DFT results

With GGA-PBEsol, we obtain for Pb5HgS3Te3 (space group No. 156) a formation energy of -0.36 eV atom⁻¹.

With TASK, we obtain for CuZrF6 (space group I4/m) a net spin moment of 0.12 Bohr magnetons per atom.